First-principles data

low-density amorphous InGaZnO4 (5.53 g/cm³), O atom (bonded to 1 In, 1 Ga and 1 Zn; 3.42 Å from the defect) at an O vacancy (charge 0; the missing O was bonded to 1 Ga and 3 Zn; nearest metals Zn at 1.7 Å, Ga at 1.8 Å, Zn at 2.2 Å, Zn at 3.3 Å and Zn at 3.5 Å) | r2SCAN meta-GGA (remark: not checked against measurements; a learned potential made the glass; with the core hole its sign may differ) | initial-state O 1s binding-energy shift (relative to its element's mean in the defect-free film) 0.15 eV | initial-state O 1s binding-energy shift (relative to the same atom without the defect) -0.01 eV